First-principles data

compound; space group; system; theory; remark; result; measured
TaW; Pm-3m; -; DFT (PBEsol); -; density of states N(E) averaged over approximately EF ± 0.4 eV 0.710 states/eV per atom; -
spinel CuCr₂Se₄; -; +1.6% uniaxial strain along [001]; DFT (PBE); -; "density of states N(E) averaged over approximately EF ± 0.4 eV 0.344 states/eV per atom; near-EF spin polarization 66.59 %; maximum local spin moment 2.614 μB"; unstrained CuCr2Se4 (spinel, Fd-3m): ordered moment 2.3179 μB (for Cr, 298 K, B site)
tetragonal Al3 Ru1 Ti2; I-4m2; +2.4% biaxial strain in the (001) plane; DFT (PBE); -; "density of states N(E) averaged over approximately EF ± 0.4 eV 0.574 states/eV per atom; E(ε) − E(0) 9.140 meV per atom; average in-plane stress (σxx + σyy)/2 (tensile > 0) 3.756 GPa"; -
monoclinic Al5 Co4 Nb1 Ti2; Pm; -2.25% biaxial strain in the (100) plane, other dimensions held; DFT (PBE); -; density of states N(E) averaged over approximately EF ± 0.4 eV 0.750 states/eV per atom; -
rhombohedral ordered Hf₀.₂₅Zr₀.₇₅Se₂; R-3m; +5.4% shear strain between [0001] and [1-100]; DFT (r2SCAN); -; "density of states N(E) averaged over approximately EF ± 0.4 eV 0.315 states/eV per atom; E(ε) − E(0) 6.741 meV per atom; shear stress 1.786 GPa"; -
trigonal ordered NbWS₀.₅Se₃.₅; P3m1; -; DFT (LDA); -; density of states N(E) averaged over approximately EF ± 0.4 eV 0.388 states/eV per atom; -
monoclinic ordered WS₀.₇₅Te₁.₂₅; Pm; -1% uniaxial strain along [010]; rev-vdW-DF2; -; "density of states N(E) averaged over approximately EF ± 0.4 eV 0.298 states/eV per atom; E(ε) − E(0) 1.079 meV per atom; uniaxial tensile stress (negative in compression) -1.435 GPa"; -
monoclinic Co2 O8 Re1 W1; P2; -; r2SCAN+rVV10; doubtful; "density of states N(E) averaged over approximately EF ± 0.4 eV 0.227 states/eV per atom; near-EF spin polarization -99.25 %; maximum local spin moment 2.632 μB"; -
monoclinic Mo1 Se2 Te2 Zr1; Pm; -; PBE+D3(BJ); -; density of states N(E) averaged over approximately EF ± 0.4 eV 0.638 states/eV per atom; -
NaZn13; Fm-3c; -; BLYP; -; density of states N(E) averaged over approximately EF ± 0.4 eV 0.149 states/eV per atom; -
monoclinic Co4 Ru1 Si10; C2/m; +1.5% uniaxial strain along [010], other dimensions held; DFT (PBE); -; "density of states N(E) averaged over approximately EF ± 0.4 eV 0.353 states/eV per atom; E(ε) − E(0) 2.464 meV per atom; uniaxial tensile stress (negative in compression) 3.977 GPa"; -
tetragonal Fe1 Mn1 Sb1; P4/nmm; on the lattice of MnFeAs; DFT (LDA); -; "density of states N(E) averaged over approximately EF ± 0.4 eV 1.220 states/eV per atom; maximum local spin moment 1.626 μB"; -